Computed values

*W(CH3)6 → *W(CH2)(CH3)5 + *H over W(110)
functional: RPBE//rev-vdW-DF2
remark: this method puts whole depositions too far uphill
reaction energy with each species adsorbed separately: -1.92 eV

PbZr0.5Ti0.5O3(001) thin-film capacitor (polar tetragonal P4mm phase) with TiC(001) electrodes at zero bias (short circuit), 17 cation planes thick, ending in PbO, ordered alloy, rock-salt TiC strained to fit the film, abrupt single-domain model
functional: r2SCAN+rVV10
remark: not checked against measurements; the electrode is strained by up to 7.7%
ε_zz at the film center (relative to bulk at the same in-plane lattice): -0.9 %

protolytic elimination of HCl from RuCl2(CO)3 + CH3OH to form Ru(CH3O)Cl(CO)3 in the gas phase
functional: transition-state theory with Eckart tunneling on r2SCAN-D4//ωB97X-D3(BJ) (ωB97X-V for some structures)
remark: the same calculation in ωB97M-V missed its lab check on rates; the pair may be trapped as a complex
base-10 logarithm of the limiting high-pressure rate constant k_∞ in cm³ molecule⁻¹ s⁻¹ at 100 °C: -17.2
base-10 logarithm of the limiting high-pressure rate constant k_∞ in cm³ molecule⁻¹ s⁻¹ at 200 °C: -16.5
base-10 logarithm of the limiting high-pressure rate constant k_∞ in cm³ molecule⁻¹ s⁻¹ at 300 °C: -16.1
base-10 logarithm of the limiting high-pressure rate constant k_∞ in cm³ molecule⁻¹ s⁻¹ at 400 °C: -15.7

α-Al2O3 (space group R-3c, rhombohedral), Mg(Al)-Ga(Al) associate, charge +1, spin 1, about C1 symmetry, nucleus: O with 3 Al at 1.86 to 2.04 Å, 6.17 Å from the atom with the most spin
functional: r2SCAN on HSE06 geometries
remark: in a test radical the isotropic part was over 25% off the all-electron value
¹⁷O A_iso: -36.0 MHz
anisotropic part b of the ¹⁷O hyperfine interaction (A∥ = a_iso + 2b): -43.9 MHz